compound	case	functional	remark	result
α-quartz SiO2(0001) surface with 9.7 geminal OH groups per nm²	etch step (*O)SiCl3 + HCl(g) + H2O(g) → *OH + H2O(g) + SiCl4(g) (HCl breaking the last Si-O back bond, with H2O as the proton's relay; once the site has reacted with 1 HCl), lateral cell size: 1.44 nm²	r²SCAN+rVV10	this method missed its lab check on barriers	transition-state energy (relative to the separated reactants) 0.23 eV; reverse barrier (from an intermediate) 1.66 eV; overall barrier (largest rise from any state to a later one, desorption included) 1.52 eV
bare W(110)	reaction Ru(EtCp)2 → C14H17Ru* + H* (by C-H scission; Ru(EtCp)2 = bis(ethylcyclopentadienyl)ruthenium) at a full inhibitor layer of ethanol (bound by EtOH → C2H5O* + ½ H2; 6.7 per nm²), less one molecule per cell,, 1.48 nm² cell	optB88-vdW//r²SCAN+rVV10	not checked against measurements; the reference layer relaxed to a lower form	transition-state energy (relative to the separated reactants) 0.95 eV; activation barrier (from the adsorbed state) 1.69 eV; shift of the transition-state energy by the inhibitor (inhibited less uninhibited surface, each at its best site) 4.07 eV; reaction energy (from the separated reactants to the adsorbed products) 0.28 eV
amorphous Si3N4, surface groups: 4.3 NH2/nm² + 4.3 NH/nm²	reaction N-H* + Hf(NMe2)4 → N-Hf(NMe2)3* + HNMe2 (Hf(NMe2)4 = tetrakis(dimethylamido)hafnium) at a full inhibitor layer of butanoic acid (bound by nPrCOOH + NH2* → C4H7O2* + NH3; 4.3 per nm²), 1.16 nm² periodic slab model	rev-vdW-DF2//r²SCAN+rVV10	not checked against measurements; from a constrained structure, not a true saddle; its edge-sharing tetrahedra may be unusually reactive; one patch of a glass that a learned potential made; the slab has a lower form	transition-state energy (relative to the separated reactants) 4.54 eV; activation barrier (from the adsorbed state) 5.22 eV; shift of the transition-state energy by the inhibitor (inhibited less uninhibited surface, each at its best site) 5.17 eV
pristine Ru(0001)	reaction HfI4 → HfI3* + I* at a full inhibitor layer of (dimethylamino)trimethylsilane (bound by SiMe3(NMe2) → SiC5H14N* + ½ H2; 1.9 per nm²), 1.57 nm² periodic slab model	optB88-vdW//r²SCAN+rVV10	not checked against measurements; from a constrained structure, not a true saddle; the inhibitors move aside, over an unknown barrier; the top may be a constrained point on the way into the layer	transition-state energy (relative to the separated reactants) -0.48 eV; shift of the transition-state energy by the inhibitor (inhibited less uninhibited surface, each at its best site) 4.16 eV
a-Al2O3 (7.2 OH/nm²) after the reaction O-H* + Mo(NMe2)4 → O-Mo(NMe2)3* + HNMe2	reaction Mo(NMe2)3* + H2 → MoH(NMe2)2* + HNMe2, 1.11 nm² periodic slab model	optB88-vdW//r²SCAN+rVV10	not checked against measurements; a spin crossing wasn't calculated; a structure isn't fully relaxed; one patch of a glass that a learned potential made; the path was followed in a higher electronic state; the precursor's own reaction is doubtful; the slab has a lower form	transition-state energy (relative to the separated reactants) 0.63 eV; largest barrier from a minimum on the path itself 0.76 eV